First-principles data

At the v2-sregTM level, CdSc2O4 (Fd-3m) shows a conduction-band effective mass of 0.37 m_0.

At the LDA+U level, Sc2ZnSiO6 (R3) shows a conduction-band effective mass of 1.93 m_0.

At the MS0 level, ordered K0.5Li0.5BeP (P-3m1) shows a conduction-band effective mass of 0.57 m_0.

According to r2SCAN, Ca2Zn2Sb2O (P63/mmc) has a conduction-band effective mass of 0.31 m_0.

At the rev-vdW-DF2 level, ordered Cs2AgTa0.5Nb0.5Se4 (F222) shows a conduction-band effective mass of 2.61 m_0.

According to HSE06+D3(BJ), Si5GeP6 (Cm) (remark: doubtful) has a conduction-band effective mass of 0.34 m_0.

According to r2SCAN, Al2TeSe4 (I4/m) has a conduction-band effective mass of 0.72 m_0.

According to HLE17, BaSr2Tl4O9 (R32) has a conduction-band effective mass of 0.37 m_0.

According to r2SCAN, NaLuTe2 (R-3m) has a conduction-band effective mass of 0.44 m_0.

According to GAM, SrSbO2Cl (Cmcm) has a conduction-band effective mass of 0.79 m_0.

At the r2SCAN level, Rb2Pb2S3 (C2/m) shows a conduction-band effective mass of 0.82 m_0.

At the HSE06+D3(BJ) level, BiIn3Se6 (Pm) shows a conduction-band effective mass of 0.35 m_0.

At the PBEsol level, ordered CsCuS0.5Se0.5 (Amm2) shows a conduction-band effective mass of 0.35 m_0.

According to rMS-RPBEl, LuAgSeTe (R-3m) has a conduction-band effective mass of 0.48 m_0.

At the PBEsol level, BeZnCdS2Se (P21) shows a conduction-band effective mass of 0.20 m_0.

At the r2SCAN level, CsMg4As3 (P4/mmm) shows a conduction-band effective mass of 0.36 m_0.